Calculated properties

According to harmonic transition-state theory on optB88-vdW//rev-vdW-DF2, the surface reaction between MoO2Cl2* and AlH2* giving AlH2Cl* and MoO2Cl* on molybdenum (110) (remark: the same calculation in rev-vdW-DF2 missed its lab check on barriers; close to its periodic image, so may depend on the cell's size; only an estimate, as no saddle converged) has a log10 of the forward rate coefficient in s⁻¹ per surface site at 200 °C, for unit coverages of the reactants of 7.5, a log10 of the forward rate coefficient in s⁻¹ per surface site at 300 °C, for unit coverages of the reactants of 8.4, a log10 of the forward rate coefficient in s⁻¹ per surface site at 400 °C, for unit coverages of the reactants of 9.1 and a log10 of the backward rate constant in site⁻¹ s⁻¹ at 300 °C and unit coverages of 6.6.

According to harmonic transition-state theory on RPBE//rev-vdW-DF2, C2H5* dissociation to CH3CH* + H* on Si-terminated PtSi(011) (cell axes ordered b < a < c) has a log10 of the rate constant of the forward reaction in s⁻¹ at 200 °C of -7.1, a log10 of the rate constant of the forward reaction in s⁻¹ at 300 °C of -3.6, a log10 of the rate constant of the forward reaction in s⁻¹ at 400 °C of -1.2 and a log10 of the backward rate constant in site⁻¹ s⁻¹ at 300 °C and unit coverages of 3.9.

According to harmonic transition-state theory on optB88-vdW//rev-vdW-DF2, CH3C(N)NH(ads) → CH3C(N)N(ads) + H(ads) on CoAl(110) with mixed Al/Co termination (remark: the same calculation in rev-vdW-DF2 missed its lab check on barriers) has a log10 of the rate constant of the forward reaction in s⁻¹ at 200 °C of 4.6, a log10 of the rate constant of the forward reaction in s⁻¹ at 300 °C of 6.1, a log10 of the rate constant of the forward reaction in s⁻¹ at 400 °C of 7.2 and a log10 of the backward rate constant in site⁻¹ s⁻¹ at 300 °C and unit coverages of 2.3.

According to harmonic transition-state theory on optB88-vdW//rev-vdW-DF2, the reaction Sc(cyclo[CCHCHCHCH])(Me-amd)(Cp)* → Sc(Me-amd)(Cp)* + cyclo[CCHCHCHCH]* on Al/Sc-terminated Al3Sc(111) (Me-amd: N,N'-dimethylacetamidinate) (remark: the same calculation in rev-vdW-DF2 missed its lab check on barriers) has a log10 of the rate constant of the forward reaction in s⁻¹ at 200 °C of 6.7, a log10 of the rate constant of the forward reaction in s⁻¹ at 300 °C of 7.6, a log10 of the rate constant of the forward reaction in s⁻¹ at 400 °C of 8.3 and a log10 of the backward rate constant in site⁻¹ s⁻¹ at 300 °C and unit coverages of 7.9.

At the harmonic transition-state theory on RPBE//rev-vdW-DF2 level, bond cleavage in MoO(OH)Cl* yielding Mo(OH)Cl* and O* on the Mo/N-terminated (001) facet of β-phase Mo2N shows a log10 of the rate constant of the forward reaction in s⁻¹ at 200 °C of 0.5, a log10 of the rate constant of the forward reaction in s⁻¹ at 300 °C of 2.6, a log10 of the rate constant of the forward reaction in s⁻¹ at 400 °C of 4.1 and a log10 of the backward rate constant in site⁻¹ s⁻¹ at 300 °C and unit coverages of 9.3.

According to harmonic transition-state theory on r2SCAN+rVV10//rev-vdW-DF2, the reaction Ru(Cp)* + H* → Ru* + CpH* on Ru(10-11) (remark: the same calculation in rev-vdW-DF2 missed its lab check on barriers; the path may rise further; only an estimate, as no saddle converged) has a log10 of the forward rate coefficient in s⁻¹ per surface site at 200 °C, for unit coverages of the reactants of -13.8, a log10 of the forward rate coefficient in s⁻¹ per surface site at 300 °C, for unit coverages of the reactants of -9.4, a log10 of the forward rate coefficient in s⁻¹ per surface site at 400 °C, for unit coverages of the reactants of -6.3 and a log10 of the backward rate constant in site⁻¹ s⁻¹ at 300 °C and unit coverages of -3.9.

According to harmonic transition-state theory on r2SCAN+rVV10//rev-vdW-DF2, N2O(ads) → NO(ads) + N(ads) on the Co(0001) surface (remark: the same calculation in rev-vdW-DF2 missed its lab check on barriers) has a log10 of the rate constant of the forward reaction in s⁻¹ at 200 °C of 5.6, a log10 of the rate constant of the forward reaction in s⁻¹ at 300 °C of 6.8, a log10 of the rate constant of the forward reaction in s⁻¹ at 400 °C of 7.7, a log10 of the backward rate constant in site⁻¹ s⁻¹ at 300 °C and unit coverages of -2.2 and a log10 of the probability of reaction per surface impingement from the gas at 300 °C of -1.3.

At the harmonic transition-state theory on rev-vdW-DF2 level, the reaction CH3NH* → CH3* + NH* on Si-terminated NiSi2(111) (remark: this method missed its lab check on barriers) shows a log10 of the rate constant of the forward reaction in s⁻¹ at 200 °C of -13.9, a log10 of the rate constant of the forward reaction in s⁻¹ at 300 °C of -9.2, a log10 of the rate constant of the forward reaction in s⁻¹ at 400 °C of -6.0 and a log10 of the backward rate constant in site⁻¹ s⁻¹ at 300 °C and unit coverages of -8.4.

According to harmonic transition-state theory on RPBE//rev-vdW-DF2, dissociation of adsorbed AlH3I into AlH3* and I* on Al-terminated Al3Ti(110) has a log10 of the rate constant of the forward reaction in s⁻¹ at 200 °C of 9.8, a log10 of the rate constant of the forward reaction in s⁻¹ at 300 °C of 10.3, a log10 of the rate constant of the forward reaction in s⁻¹ at 400 °C of 10.6 and a log10 of the backward rate constant in site⁻¹ s⁻¹ at 300 °C and unit coverages of 9.5.

According to harmonic transition-state theory on optB88-vdW//rev-vdW-DF2, the reaction CH2* → CH* + H* on Ir(111) precovered with 7.8 CH per nm² (1.03 nm² cell) (remark: the same calculation in rev-vdW-DF2 missed its lab check on clean surfaces' barriers) has a log10 of the rate constant of the forward reaction in s⁻¹ at 200 °C of 9.9, a log10 of the rate constant of the forward reaction in s⁻¹ at 300 °C of 10.5, a log10 of the rate constant of the forward reaction in s⁻¹ at 400 °C of 10.9 and a log10 of the backward rate constant in site⁻¹ s⁻¹ at 300 °C and unit coverages of 8.4.

At the harmonic transition-state theory on rev-vdW-DF2 level, cleavage of nitrogen from surface-bound CH2N, with CH2 and N both staying adsorbed, on tetragonal MoSi2(112) terminated by silicon (remark: this method missed its lab check on barriers; the surface itself rearranges) shows a log10 of the rate constant of the forward reaction in s⁻¹ at 200 °C of 4.8, a log10 of the rate constant of the forward reaction in s⁻¹ at 300 °C of 6.3, a log10 of the rate constant of the forward reaction in s⁻¹ at 400 °C of 7.3 and a log10 of the backward rate constant in site⁻¹ s⁻¹ at 300 °C and unit coverages of 1.3.

According to harmonic transition-state theory on rev-vdW-DF2, the reaction CH3CHOH* → CH3CHO* + H* on Cu(111) (remark: this method missed its lab check on barriers) has a log10 of the rate constant of the forward reaction in s⁻¹ at 200 °C of 9.6, a log10 of the rate constant of the forward reaction in s⁻¹ at 300 °C of 10.5, a log10 of the rate constant of the forward reaction in s⁻¹ at 400 °C of 11.2 and a log10 of the backward rate constant in site⁻¹ s⁻¹ at 300 °C and unit coverages of 5.3.

At the harmonic transition-state theory on RPBE//rev-vdW-DF2 level, the surface reaction Nb(CH3)2_ads + H_ads → Nb(CH3)_ads + CH4_ads on Si-terminated NbSi2(10-12) (remark: a bond is so stretched that an adsorbate may be little more than its pieces; the surface itself rearranges; the saddle is only one stage's, and another may be higher; the path may not begin at the reactant's pose; DFT didn't follow the whole path) shows a log10 of the forward rate coefficient in s⁻¹ per surface site at 200 °C, for unit coverages of the reactants of 3.2, a log10 of the forward rate coefficient in s⁻¹ per surface site at 300 °C, for unit coverages of the reactants of 4.9 and a log10 of the forward rate coefficient in s⁻¹ per surface site at 400 °C, for unit coverages of the reactants of 6.2.

At the harmonic transition-state theory on r2SCAN+rVV10//rev-vdW-DF2 level, the reaction AlH(acac)* → Al(acac)* + H* on Al/Rh-terminated RhAl(110) (acac: acetylacetonate) (remark: the same calculation in rev-vdW-DF2 missed its lab check on barriers; an earlier saddle may be higher) shows a log10 of the rate constant of the forward reaction in s⁻¹ at 200 °C of 13.0, a log10 of the rate constant of the forward reaction in s⁻¹ at 300 °C of 13.0, a log10 of the rate constant of the forward reaction in s⁻¹ at 400 °C of 13.1 and a log10 of the backward rate constant in site⁻¹ s⁻¹ at 300 °C and unit coverages of 12.8.

At the harmonic transition-state theory on r2SCAN+rVV10//rev-vdW-DF2 level, the reaction Ti(N(CH3)2)2* → Ti(N(CH3)2)* + N(CH3)2* on Si-terminated C49-TiSi2(021) (axes a < c < b) (remark: the same calculation in rev-vdW-DF2 missed its lab check on barriers) shows a log10 of the rate constant of the forward reaction in s⁻¹ at 200 °C of 9.3, a log10 of the rate constant of the forward reaction in s⁻¹ at 300 °C of 10.0, a log10 of the rate constant of the forward reaction in s⁻¹ at 400 °C of 10.5 and a log10 of the backward rate constant in site⁻¹ s⁻¹ at 300 °C and unit coverages of 7.2.

According to harmonic transition-state theory on rev-vdW-DF2, the reaction AlCpI* → AlI* + (Cp)* on Al/Ni-terminated NiAl(110) (remark: this method missed its lab check on barriers; the saddle has no imaginary mode on a rigid slab) has a log10 of the rate constant of the forward reaction in s⁻¹ at 200 °C of 5.2, a log10 of the rate constant of the forward reaction in s⁻¹ at 300 °C of 6.3, a log10 of the rate constant of the forward reaction in s⁻¹ at 400 °C of 7.1 and a log10 of the backward rate constant in site⁻¹ s⁻¹ at 300 °C and unit coverages of 8.7.

According to harmonic transition-state theory on rev-vdW-DF2, cleavage of chlorine from surface-bound SiCl2OH, with SiClOH and Cl both staying adsorbed, on tetragonal WSi2(112) terminated by silicon (remark: this method missed its lab check on barriers; the saddle is mainly another motion than the bond's breaking) has a log10 of the rate constant of the forward reaction in s⁻¹ at 200 °C of 9.7, a log10 of the rate constant of the forward reaction in s⁻¹ at 300 °C of 10.2, a log10 of the rate constant of the forward reaction in s⁻¹ at 400 °C of 10.6 and a log10 of the backward rate constant in site⁻¹ s⁻¹ at 300 °C and unit coverages of 7.3.

According to harmonic transition-state theory on RPBE//rev-vdW-DF2, the surface reaction SiF2I2* → SiFI2* + F* on the Si-terminated MnP-type RhSi(011) surface (axes b < a < c) (remark: the path may rise further; only an estimate, as no saddle converged; further bonds break past the saddle; the reactant is unbound in this method, so this means little) has a log10 of the rate constant of the forward reaction in s⁻¹ at 200 °C of 8.4, a log10 of the rate constant of the forward reaction in s⁻¹ at 300 °C of 9.0 and a log10 of the rate constant of the forward reaction in s⁻¹ at 400 °C of 9.4.

At the harmonic transition-state theory on r2SCAN+rVV10//rev-vdW-DF2 level, CNH(ads) → CN(ads) + H(ads) on ε-TaN(10-11) (N termination) (remark: the same calculation in rev-vdW-DF2 missed its lab check on barriers; a much lower path may exist) shows a log10 of the rate constant of the forward reaction in s⁻¹ at 200 °C of 2.4, a log10 of the rate constant of the forward reaction in s⁻¹ at 300 °C of 4.4, a log10 of the rate constant of the forward reaction in s⁻¹ at 400 °C of 5.8 and a log10 of the backward rate constant in site⁻¹ s⁻¹ at 300 °C and unit coverages of -2.9.

At the harmonic transition-state theory on RPBE//rev-vdW-DF2 level, the reaction Rh(cyclo[CH2CHCHCHCHCH])(EtCp)* → Rh(EtCp)* + cyclo[CH2CHCHCHCHCH]* on Rh(111) (remark: an earlier saddle may be higher) shows a log10 of the rate constant of the forward reaction in s⁻¹ at 200 °C of 7.5, a log10 of the rate constant of the forward reaction in s⁻¹ at 300 °C of 8.4, a log10 of the rate constant of the forward reaction in s⁻¹ at 400 °C of 9.1 and a log10 of the backward rate constant in site⁻¹ s⁻¹ at 300 °C and unit coverages of -2.2.

According to harmonic transition-state theory on optB88-vdW//rev-vdW-DF2, the elementary step NH* + O* → OH* + N* on CoSi(100) with mixed Co/Si termination (remark: the same calculation in rev-vdW-DF2 missed its lab check on barriers) has a log10 of the forward rate coefficient in s⁻¹ per surface site at 200 °C, for unit coverages of the reactants of 2.6, a log10 of the forward rate coefficient in s⁻¹ per surface site at 300 °C, for unit coverages of the reactants of 4.4, a log10 of the forward rate coefficient in s⁻¹ per surface site at 400 °C, for unit coverages of the reactants of 5.7 and a log10 of the backward rate constant in site⁻¹ s⁻¹ at 300 °C and unit coverages of 8.5.

According to harmonic transition-state theory on optB88-vdW//rev-vdW-DF2, the reaction TiCpCl3* → Ti(cyclo[CCHCHCHCH])Cl3* + H* on Si-terminated TiSi(210) (axes b < c < a) (remark: the same calculation in rev-vdW-DF2 missed its lab check on barriers; the barrier may be too low, as DFT didn't follow the whole path) has a log10 of the rate constant of the forward reaction in s⁻¹ at 200 °C of 1.8, a log10 of the rate constant of the forward reaction in s⁻¹ at 300 °C of 3.7, a log10 of the rate constant of the forward reaction in s⁻¹ at 400 °C of 5.1 and a log10 of the probability of reaction per surface impingement from the gas at 300 °C of 0.0.

According to harmonic transition-state theory on r2SCAN+rVV10//rev-vdW-DF2, the surface reaction AlH(N(CH3)2)(ads) → AlH(ads) + N(CH3)2(ads) on RuAl(100) with Al termination (remark: the same calculation in rev-vdW-DF2 missed its lab check on barriers) has a log10 of the rate constant of the forward reaction in s⁻¹ at 200 °C of 0.2, a log10 of the rate constant of the forward reaction in s⁻¹ at 300 °C of 2.7, a log10 of the rate constant of the forward reaction in s⁻¹ at 400 °C of 4.4 and a log10 of the backward rate constant in site⁻¹ s⁻¹ at 300 °C and unit coverages of 9.9.

According to harmonic transition-state theory on RPBE//rev-vdW-DF2, the decomposition Al(CH3)ClF* → Al(CH3)F* + Cl* over Al-terminated γ-TiAl(110) has a log10 of the rate constant of the forward reaction in s⁻¹ at 200 °C of 10.0, a log10 of the rate constant of the forward reaction in s⁻¹ at 300 °C of 10.5, a log10 of the rate constant of the forward reaction in s⁻¹ at 400 °C of 10.8, a log10 of the backward rate constant in site⁻¹ s⁻¹ at 300 °C and unit coverages of 11.6 and a log10 of the probability of reaction per surface impingement from the gas at 300 °C of 0.0.